Computed values

PBEsol predicts that palladium as a solute on the (110) face of molybdenum (Mo) [Im-3m] (surface: vicinal (5 4 -1), unreconstructed, step direction: [1-11], terrace width: 11.5 Å, line density: 1 Pd per 8.1 Å of step, site: terrace center, top layer, substituting Mo) has a height relative to the unrelaxed terrace of -0.06 angstrom and a minimum Pd-Mo distance of 2.70 angstrom.

PBEsol predicts that the solute Ga on the (100) surface of Cu [Fm-3m] (unreconstructed, with the step along [011], on the vicinal (9 -1 1) surface with terraces 11.4 Å wide, one Ga per 7.6 Å of step, with Ga in place of a top-layer Cu atom in the terrace's middle) has a height relative to the unrelaxed terrace of 0.10 angstrom and a minimum Ga-Cu distance of 2.50 angstrom.